{"formula": "4H-SiC", "sg": "P63mc", "case": "Sn on Si's site, 4H polytype, hexagonal (h) Si site, neutral", "xc": "HSE", "remark": "from a small supercell, whose images affect the defect strongly", "on-site IFC of Sn (softest axis) [eV/Å²]": 25.8, "middle eigenvalue of the on-site force-constant matrix of Sn [eV/Å²]": 26.5, "maximum principal value of the onsite force-constant tensor Φii of the tin atom [eV/Å²]": 26.5}
{"formula": "corundum (Al2O3)", "case": "Al-site Sn (Sn_{Al}), q = -1", "xc": "r²SCAN", "on-site IFC of Sn (softest axis) [eV/Å²]": 11.5, "middle eigenvalue of the on-site force-constant matrix of Sn [eV/Å²]": 20.8, "maximum principal value of the onsite force-constant tensor Φii of the tin atom [eV/Å²]": 20.8}
{"formula": "wurtzite OZn", "sg": "#186", "case": "Zn-site Sn (Sn_{Zn}), q = +2", "xc": "GGA-PBEsol", "on-site IFC of Sn (softest axis) [eV/Å²]": 22.7, "middle eigenvalue of the on-site force-constant matrix of Sn [eV/Å²]": 26.4, "maximum principal value of the onsite force-constant tensor Φii of the tin atom [eV/Å²]": 26.4}
{"formula": "beta-Ga2O3", "case": "Ga-site Sn (Sn_{Ga}), Ga_oct site, defect charge +1", "xc": "r²SCAN", "on-site IFC of Sn (softest axis) [eV/Å²]": 23.1, "middle eigenvalue of the on-site force-constant matrix of Sn [eV/Å²]": 30.3, "maximum principal value of the onsite force-constant tensor Φii of the tin atom [eV/Å²]": 33.6}